Calculated properties

Q: What does r²SCAN give for IrSiSe (No. 14) (remark: without LO-TO splitting)?
A: The highest phonon wavenumber at q = 0 (without LO–TO splitting) is 510 cm^-1.

Task: estimate the rVV10 result for NbSnS2Se2 (No. 164) (remark: without LO-TO splitting).
Answer: highest phonon wavenumber at q = 0 (without LO–TO splitting) 336 cm^-1